DFT results

optB88-vdW predicts that Ag substituting for Zn in ZnO (F-43m) (1 in 16) (remark: doubtful: the moment doesn't fit the electron count, so bands are partly filled on this k-mesh) has a net spin moment of the cell of 0.837 μB and a largest spin moment on one atom of 0.202 μB.